Calculated properties

monoclinic HfO2 (P21/c), Sn on Hf's site next to Ti on Hf's site, charge +1, spin 1/2, about C1 symmetry, nucleus: Sn with 7 O at 2.03 to 2.37 Å, part of the defect, 2.27 Å from the atom with the most spin | DD-PBE0 on HSE06 geometries | net spin on the atom (in its Voronoi cell) -0.004 electrons
3C-silicon carbide (F-43m, cubic), Zn replacing Si (Zn_Si), 3C polytype, charge +1, spin 3/2, about Td symmetry, nucleus: Si with 4 C at 1.88 to 1.89 Å, 3.59 Å from the atom with the most spin, mean of 6 alike | r2SCAN on HSE06 geometries | net spin on the atom (in its Voronoi cell) 0.000 electrons